DFT results

- (110)-oriented Ta2AuAl surface in P4mm, 8.0 Å thick: WC work function φ 4.21 eV
- Nb2MoSi2 in P4/mbm, chromium replacing molybdenum (Cr_Mo), sublattice concentration 1/6: r2SCAN substitution energy E_sub 0.38 eV
- Na2AgCl3 in I4/mmm, (100) surface, 7.8 Å film: HSE06 calculated band gap 3.86 eV
- NaO in Immm, (100) surface, 12.5 Å film: r2SCAN conduction band minimum below the vacuum level 1.25 eV
- Ca4YSe5 in I4/m, (100) surface, 9.2 Å film: HSE06 calculated band gap 0.00 eV
- (100)-oriented HfPtPd2 surface in I4/mmm, 5.9 Å thick: BEEF-vdW work function φ 4.53 eV
- (010)-oriented MgSnZn2O4 surface in Cm, 8.4 Å thick: HSE06 (remark: doubtful: the cells may differ in a second way, such as a distortion that only some of them made, so their differences needn't come from the stated change) calculated band gap 1.91 eV
- Fe8Co4Si3Ge in P-43m: PBEsol+DMFT largest long-lived d-shell local moment in the paramagnetic state 2.428 μB, largest unscreened (instantaneous) d-shell local moment 2.665 μB
- Hf2MoGa5 in I4/mmm, neutral gallium antisite on the molybdenum site (Ga_Mo), 32-atom supercell: r2SCAN+SOC electronic density of states near the Fermi level (within about 0.4 eV) 0.379 states/eV per atom
- Au8Ag3 in C2/m: HISS calculated band gap 0.00 eV
- CsMnBr3 (cesium manganese tribromide) in P63/mmc: Hartree-Fock (remark: not the ground state) magnetic moment 1.00 μ_B/atom
- InCoSb in F-43m, nickel replacing cobalt (Ni_Co), sublattice concentration 1/8: r2SCAN substitution energy E_sub -0.80 eV
- CrGaSe3 in Cmc21: rVV10 lowest optical phonon frequency at Γ (imaginary shown as negative) 48.08 cm^-1
- FeAlSi in I4mm: r2SCAN electronic density of states near the Fermi level (within about 0.4 eV) 0.150 states/eV per atom, spin polarization near the Fermi level 96.37 %, maximum spin magnetic moment on a single atom 1.229 μB
- VIn2AlO6 in R3, neutral vanadium antisite on the indium site (site 2 of 2), 40-atom supercell: HSE06 calculated widest DOS gap near the Fermi level EF 2.701 eV, calculated E_LUMO − E_HOMO 2.701 eV, total magnetic moment per cell 10 μB, maximum spin magnetic moment on a single atom 1.692 μB
- (10-10)-oriented NbIrCo surface in P63/mmc, 10.9 Å thick: PBEsol electronic density of states near the Fermi level (within about 0.2 eV) 0.755 states/eV per atom
- Rb2KInF6 in I4/m, Si substituting for In, 1 in 4: r2SCAN a 6.349 Å, c 9.210 Å, mean dopant-site bond length (CN = 6) 1.706 Å, relative change in volume per atom -0.580 %
- V2Se3 in P-1: PET-OMat-S (machine-learned potential) (remark: not the ground state) cell volume per atom 18.9 Å³/atom
- spinel GeCu2O4, ruthenium replacing copper (Ru_Cu), sublattice concentration 1/8: r2SCAN substitution energy E_sub 1.37 eV
- CsCaSbCl6 in P312, neutral Cl vacancy, 27-atom cell: DD-RSH-CAM calculated widest DOS gap near the Fermi level EF 3.864 eV, calculated E_LUMO − E_HOMO 3.864 eV, total magnetic moment per cell 1 μB, maximum spin magnetic moment on a single atom 0.418 μB
- (100)-oriented HfFeGe surface in I4/mmm, 7.5 Å thick: PBEsol magnetic moment 0.27 μ_B/atom
- ZrCuGe2 in P4/nmm, silicon replacing germanium (Si_Ge) (4-fold site), sublattice concentration 1/16: PBEsol electronic density of states near the Fermi level (within about 0.4 eV) 0.383 states/eV per atom
- MgCd2S3 in P3m1, Bi substituting for S (site 1 of 6), 1 in 18: PBEsol+D3 total magnetic moment per cell 0.999 μB, maximum spin magnetic moment on a single atom 0.242 μB
- (001)-oriented BiInSe3 surface in Pnma, 13.5 Å thick: r2SCAN+SOC (remark: doubtful: it includes the strain energy of another functional's geometry) surface energy 0.09 J m-2